Calculated properties

formula  symmetry  case  method  density of states within about 0.2 eV of the Fermi level [states/eV per atom]  spin polarisation near the Fermi level [%]  largest spin moment on one atom [μB]
Pt2Ni8Ga  C2/m  (100) surface, 12.3 Å film  r2SCAN meta-GGA  0.927  -60.08  0.769